HSE gives the (110) surface of alpha-CsCl [Pm-3m] (11.2 Å film) a calculated direct gap Eg,dir of 5.403 eV. Experiment gives bulk CsCl (CsCl type, Pm-3m) a band gap of 8.3 eV (mostly low-temperature values).
SCAN predicts that chalcopyrite silver aluminum telluride has a calculated direct gap Eg,dir of 1.611 eV. When it is measured, the band gap is 2.27 eV (chalcopyrite, 300 K).
HSE gives a (110) slab of HfSiO4 (hafnium silicate) [F-43m, cubic] (8.8-Å-thick slab) a calculated direct gap Eg,dir of 1.781 eV.
PBE0@PBE gives the (11-20) surface of rhombohedral CsGeBr3 [R3m] (12.0 Å film) a calculated direct gap Eg,dir of 3.711 eV.